Simulation summary

h-boron nitride (#194), Be_{B}–Be_{B} center, at the measured lattice, charge +1, spin 3/2, about C1 symmetry, nucleus: Be with 3 N at 1.54 to 1.58 Å, part of the defect, 1.58 Å from the atom with the most spin
functional: HSE06
smallest-magnitude principal ⁹Be hyperfine value: 1.10 MHz
intermediate-magnitude principal ⁹Be hyperfine value: 2.60 MHz
⁹Be hyperfine tensor principal value of greatest absolute size: 3.02 MHz

C (Fd-3m), Be on C's site next to Mg on C's site, charge -1, spin 1/2, about Cs symmetry, nucleus: Be with 6 C at 1.62 to 1.92 Å and 1 Mg at 1.91 Å, part of the defect, 3.43 Å from the atom with the most spin
functional: HSE06
smallest-magnitude principal ⁹Be hyperfine value: 0.29 MHz
intermediate-magnitude principal ⁹Be hyperfine value: 0.65 MHz
⁹Be hyperfine tensor principal value of greatest absolute size: 0.98 MHz

4H-SiC (P63mc), Be on Si's site next to Sc on Si's site, 4H polytype, charge 0, spin 1/2, on the quasi-cubic site of Si and the quasi-cubic site of Si, about C1 symmetry, nucleus: Be with 4 C at 1.76 to 1.91 Å, part of the defect, 1.91 Å from the atom with the most spin
functional: HSE06
smallest-magnitude principal ⁹Be hyperfine value: 1.06 MHz
intermediate-magnitude principal ⁹Be hyperfine value: 2.80 MHz
⁹Be hyperfine tensor principal value of greatest absolute size: -3.28 MHz